At the PBEsol + non-self-consistent spin-orbit coupling on rescaled r2SCAN geometries level, a free-standing 1.09 nm thick (112) film of NbP (I41md) (10 atomic layers, unlike faces with the top one Nb-terminated, with 3.4 O atoms/nm² adsorbed in an ordered layer on the top face) shows a density of states at the Fermi energy per conductor atom of 0.415 states/(eV atom).
At the r2SCAN+rVV10//rev-vdW-DF2 level, the reaction SiFCH3* → CH3* + SiF* on Ni/Si-terminated NiSi(010) (axes b < a < c) (remark: not checked against measurements) shows a ΔEr (each adsorbed species calculated separately) of -0.41 eV.
According to DFT-r2SCAN, Al2Pt (Fm-3m, No. 225) (fluorite-type structure, uniaxial strain normal to (111), lateral lattice fixed) has a true stress in tension at 18% strain of 22.3 GPa, a true stress in tension at 21% strain of 22.7 GPa and a true stress in tension at 24% strain of 22.0 GPa.
At the r2SCAN+rVV10 level, a shorted capacitor of tetragonal (P4mm) PbTiO3 (001) on SrO-ended SrRuO3(001) and under Ag(001) (17 cation planes thick, ending in TiO2, cubic perovskite SrRuO3 and fcc Ag strained to fit the film, abrupt single-domain model, polarized away from the top interface, at the interface that the polarization points toward) (remark: not checked against measurements; the top electrode is strained by up to 5.0%) shows an interlayer spacing between the last cation layer of the film and the first electrode layer of 1.94 Å, a buckling of the first electrode layer of 0.27 Å, an areal Bader charge density of the nearer half of the electrode of -0.22 e/nm², an average Bader charge of the film's outermost O atoms of -1.29 e and a maximum protrusion of film oxygen beyond the film's outermost cations of -0.18 Å.
According to LAK ΔSCF on r2SCAN geometries, a C atom (bonded to 5 Ti at 2.00 to 2.17 Å; 2.1 Å from the defect's centre; 2.0 Å into the electrode from the electrode's outer plane) at a Ti vacancy (4.1 Å into the electrode from the electrode's outer plane) in a stack of monoclinic HfO2(001) between Ti3AlC(001) electrodes (remark: atoms' shifts narrowly missed their lab check; one small model of the interface; the stack's own moments are left out) has a C 1s core-electron binding energy (CEBE) from the Fermi level, with one-line calibration to experiment of 281.57 eV and a shift in the carbon 1s binding energy from its average in the interior of the electrode in the structure without the defect of -0.44 eV.
At the r2SCAN+rVV10 level, the reaction Si-H + HCl → Si-Cl + H2 of one molecule with one Si-H bond in Si-rich a-SiN:H with 13 at.% H (Si52N56H16 model) (one representative 1.48 Å bond, attacked Si coordinated by 1 H and 3 N, leaving H by 1 Si) (remark: this method missed its lab check on reaction energies; the glass is a bond-switching model) shows a reaction energy ΔE (from the isolated molecule and bare glass, byproduct released as gas, negative if favorable) of -0.85 eV.
At the optB86b-vdW on r2SCAN geometries level, Al diffusing by the vacancy mechanism in NbB2 (P6/mmm, No. 191) (replacing niobium, with a niobium-site vacancy as its partner) (remark: not checked against measurements) shows a solute–vacancy binding enthalpy at 0 K (positive when the pair is bound) of 0.05 eV.
According to r2SCAN+rVV10, the reaction Si2H6 → SiH3* + SiH3* (dissociative adsorption) on uncovered Al(111) surface (1.10 nm² surface cell) (remark: this method missed its lab check on barriers; a lower path may exist) has an activation energy with respect to the adsorbed reactant of 1.32 eV, an ETS relative to separated reactants of 1.03 eV and an overall energy barrier (largest rise from any state to a later one) of 1.32 eV.